DFT results

RaSrMgMoO6 in F-43m; LDA+U; mean electron mass 1.07 electron masses
KHI2 in I4/mcm; DFT-PBEsol (remark: doubtful); mean electron mass 0.29 electron masses
MgSc2HfO6 in R3; DFT-HSE06; mean electron mass 1.83 electron masses
K2SnTeO6 in R3; r2SCAN+D3(BJ); mean electron mass 0.47 electron masses
vacancy-ordered double perovskite cesium zirconium bromide; TM (remark: doubtful); mean electron mass 1.57 electron masses
Ba3CdO4 in Cmmm; LDA (VWN); mean electron mass 0.31 electron masses
LaIBr2 in Cmc21; vdW-DF3-opt2; mean electron mass 1.50 electron masses
LaYCu2O4 in P-3m1; AM05; mean electron mass 0.87 electron masses
gallium tantalate in C2/m; DFT-r2SCAN (remark: doubtful); mean electron mass 1.50 electron masses
RbLiZnTe2 in P3m1; DFT (LDA); mean electron mass 0.11 electron masses
BaSr2Mn2O8 in R3m; DFT-PBEsol; mean electron mass 1.80 electron masses
La2Pb2S3OCl2 in Pm; DFT-PBEsol; mean electron mass 0.44 electron masses